DFT results

Ag2InSn [P3m1, No. 156], under biaxial strain of +2% in the (0001) plane by LDA -> computed bandgap energy 0.0 eV
ordered Sn0.5Ge0.125Si0.375 [Pm, No. 6], -3% uniaxial strain parallel to [010] by PBE -> computed bandgap energy 0.0 eV
ZB gallium(III) arsenide by HSE06@PBE -> computed bandgap energy 0.8 eV [experiment: band gap = 1.4 eV (zincblende)]
zinc-blende germanium carbide by GW (G0W0@PBEsol) -> computed bandgap energy 2.3 eV
LaB2O4Cl [P-1, No. 2], P = 8 GPa by HSE06@PBE -> computed bandgap energy 7.9 eV
3C-silicon carbide, under biaxial strain of +3% in the (111) plane by PBEsol -> computed bandgap energy 1.1 eV [experiment: unstrained SiC (3C, F-43m): band gap = 2.2 eV (298 K)]
SnSiO4 [C2221], -1% biaxial strain in the (001) plane by B3LYP -> computed bandgap energy 5.1 eV
KScSn2O6 [P4/mmm, No. 123], P = 8 GPa by AM05 -> computed bandgap energy 2.0 eV
ordered Ge0.5Si0.5O2 [Cmmm, No. 65], at the lattice parameters of TiSiO4 by PBE -> computed bandgap energy 2.2 eV
CuGaSiO4 [Cc] by HSE06+D4 -> computed bandgap energy 1.7 eV
ScN (scandium mononitride) [P63/mmc, No. 194], under biaxial strain of -0.75% in the (0001) plane by GW (G0W0@PBE) -> computed bandgap energy 1.4 eV [experiment: unstrained ScN (Fm-3m): band gap = 0.9 eV]
Zr4S2Se3Te3 [P3m1, No. 156] by r²SCAN+rVV10+SOC -> computed bandgap energy 0.0 eV